When CH4 adsorbed on fluorinated bixbyite In2O3(111), with 10.1 F per nm² (coverage 0.56 per nm², intact) is calculated with ωB97M-V//r2SCAN+rVV10 (remark: not checked against measurements; one of several forms of this termination), the binding energy to the surface (negative if bound) is -0.30 eV.
We ran r2SCAN + Kubo-Greenwood on PBEsol geometries on Rh randomly substituted for Ni in nickel monoaluminide (NiAl) in Pm-3m, #221 (2.8 defects per 100 lattice sites, i.e. 6% of the Ni sublattice, static lattice, directionally averaged) and found that its ρ0 is 6.7 micro-ohm cm and its ratio of residual resistivity ρ0 to defect content is 2.4 μΩ cm per % of sites.
When the band of the antisymmetric N-H stretch of NH2 bonded to Si (one mode per cell) at the reacting site after the step N-H* + SiMe3(NMe2) → N-SiMe3* + HNMe2 on Si(100)-(2×1), with one NH2 and one H on each dimer, and every NH2 on the same side of the row (1.2 nm² cell) is calculated with r2SCAN+rVV10 (remark: not checked against measurements; the product may have lower forms), the infrared intensity per cell for polarization perpendicular to the surface is 1.9 km/mol.
We ran r2SCAN meta-GGA on interstitial O in a-InGaZnO4 cooled at a rate of 3 K ps⁻¹ (at a site where it rests at charge 0 as a peroxide ion, with O bonded to Ga at 2.01 Å, In at 2.19 Å, In at 2.30 Å, and O bonded to Zn at 1.96 Å, In at 2.42 Å) (remark: a learned potential made the glass; not checked against measurements, and a related check on crystals missed; a single hole may be bound too weakly; one site in one model) and found that its transition level ε(0/1-) measured down from the CBM is 0.77 eV, its transition level ε(1-/2-) measured down from the CBM is 0.81 eV, its transition level ε(0/1-) measured from the VBM is 0.78 eV and its transition level ε(1-/2-) measured from the VBM is 0.74 eV.
When the reaction Rh(CH2CHCH2)(CO)2* → Rh(CO)2* + CH2CHCH2* on Si-terminated MnP-type RhSi(011) (axes b < a < c) precovered with 12.6 H per nm² (1.58 nm² cell) is calculated with rev-vdW-DF2 (remark: this method missed its lab check on clean surfaces' barriers; the layer rearranges into a higher form than its reference, and a lower one may exist; the surface itself rearranges; only an estimate, as no saddle converged), the energy barrier for the surface reaction from the adsorbed initial state is 0.51 eV.
We ran rev-vdW-DF2 with HSE06 band edges on P_i in stibnite (antimony trisulfide) (each chemical potential set to the energy per atom of the pure element) (remark: a lower state may be missing; not checked against measurements) and found that its formation energy with the Fermi level at midgap is 1.00 eV and its defect charge state q (EF at midgap) is 3 e.
We ran r2SCAN on r2SCAN+rVV10 geometries on a surface O atom (bonded to 2 Zr, and to Si of the adsorbate; 0.1 Å above the adsorbate-free surface's top heavy atom) beside reacted SiMeCl3 (split into CH3Cl2Si (on O and Zr) and Cl (on Zr)) on bare, unpassivated (-111) surface of the monoclinic polymorph of ZrO2 (adsorption density 0.75 nm⁻²) (remark: other products may be lower) and found that its ground-state Bader charge of O is -1.52 e and its atoms-in-molecules (AIM) charge on O with the core vacancy present and its charge counted is -0.89 e.
We ran binary-encounter-Bethe (BEB) theory on G0W0 levels//ωB97X-D3(BJ) on gaseous SnClBr (name: bromochlorotin) (remark: not checked against measurements) and found that its total ionization cross section at an incident electron energy of 70 eV is 12.2 Å², its total ionization cross section at an incident electron energy of 100 eV is 11.2 Å², its total ionization cross section at an incident electron energy of 200 eV is 8.23 Å², its total ionization cross section at an incident electron energy of 500 eV is 4.53 Å² and its total ionization cross section at an incident electron energy of 1000 eV is 2.68 Å².
We ran ωB97X-D3(BJ) on gaseous Nb(tBu)Cl4⁻ (doublet, anion of: (tert-butyl)tetrachloroniobium) and found that its maximum Cl–Nb–Cl valence angle is 172 °.
We ran r2SCAN meta-GGA on an In atom (bonded to 5 O at 2.06 to 2.45 Å) in amorphous In-Ga-Zn-O (In:Ga:Zn = 10:1:1) (defect-free quenched configuration #6) (remark: such values missed their lab check, which had only other elements; a learned potential made the glass) and found that its QCC C_Q for In-115 is 151 MHz and its η (EFG) is 0.71.
We ran HSE06 on r2SCAN geometries on an O atom (bonded to 1 In and 3 Zn; 3.32 Å from the defect) at interstitial H (charge +1; as a hydroxyl; nearest metals Zn at 2.4 Å, Zn at 2.5 Å, Zn at 2.7 Å, In at 2.8 Å and Zn at 3.0 Å) in amorphous indium zinc oxide with an atomic In:Zn ratio of 1:3 (remark: such values missed their lab check; a learned potential made the glass) and found that its ¹⁷O quadrupolar coupling constant C_Q is 2.22 MHz.
We ran DD-r2SCAN on Si_Al-O_As in zinc-blende aluminum arsenide (ground-state configuration in each charge state) (remark: not checked against measurements) and found that its lowest of the three principal elastic dipole components, charge +1, Fermi level pinned to the VBM (positive = lattice dilation) is -17.6 eV, its elastic dipole tensor, middle principal component, q = +1, EF at VBM, positive if the defect expands the lattice is -17.6 eV and its maximum principal elastic dipole, charge +1, EF − E_VBM = 0 (positive for expansion) is 0.7 eV.